{"formula": "ordered Sc0.5In0.5N", "sg": "P-3m1, No. 164", "case": "point defect Zn_In (site 2 of 2), 1 in every 9 substituted", "xc": "PET-OMat-S (machine-learned potential)", "substitution energy [eV]": 0.6}
{"formula": "rock-salt AgCl", "sg": "Fm-3m", "case": "(001) surface, 13.6 Å film", "xc": "HSE06@PBE", "ionization potential [eV]": 6.6, "experiment": "AgCl (Fm-3m): ionisation energy 6 eV (photoemission threshold)"}
{"formula": "wurtzite CuCl", "sg": "P6_3mc, No. 186", "case": "(10-10) surface plane, 9.9-Å-thick slab", "xc": "DFT-PBEsol", "remark": "doubtful: the cells may differ in a second way, such as a distortion that only some of them made, so their differences needn't come from the stated change", "ionization potential [eV]": 5.5}
{"formula": "ordered PdSi0.5Ge0.5", "sg": "Pmc2_1, No. 26", "xc": "DFT-PBEsol", "volume [Å³/atom]": 15}
{"formula": "WFeCo2P2", "sg": "Pmn2_1, No. 31", "xc": "MACE-MPA-0 (machine-learned potential)", "shear modulus (Hill average) [GPa]": 96.03, "Young's modulus (Hill average) [GPa]": 249.9}
{"formula": "ZrTiNiSi3", "sg": "Amm2, No. 38", "xc": "DFT-PBEsol", "density of states within about 0.2 eV of the Fermi level [states/eV per atom]": 0.741}
{"formula": "Ir4ZnAlB4", "sg": "C2/m", "case": "(110) surface, 8.5 Å film", "xc": "DFT-PBEsol", "surface energy [J/m2]": 2.7}
{"formula": "LaYTa2O8", "sg": "C2", "xc": "DFT-PBEsol", "hole mass (harmonic mean over directions) [m_e]": 2.056}
{"formula": "Sc2CSe", "sg": "R3m, No. 160", "case": "(11-20) surface plane, 9.5-Å-thick slab", "xc": "DFT-PBE", "surface energy [J/m2]": 0.6}
{"formula": "ScCo6InN2", "sg": "P4/mmm", "case": "neutral Co vacancy (site 2 of 3), 40-atom cell", "xc": "DFT-PBEsol", "density of states within about 0.4 eV of the Fermi level [states/eV per atom]": 0.779, "spin polarisation near the Fermi level [%]": -20.28, "net spin moment of the cell [μB]": 18.46, "largest spin moment on one atom [μB]": 0.969}
{"formula": "epsilon-Ag3Sn", "sg": "Pmmn", "case": "(100) surface, 7.2 Å film", "xc": "DFT-PBEsol", "work function [eV]": 4.5}
{"formula": "Mg3SSe2", "sg": "P3m1, No. 156", "case": "point defect Sb_S, 1 in every 4 substituted", "xc": "HSE06+D3(BJ)", "computed widest gap near the Fermi level [eV]": 1.753, "computed gap between filled and empty levels [eV]": 0.000, "net spin moment of the cell [μB]": 1, "largest spin moment on one atom [μB]": 0.342}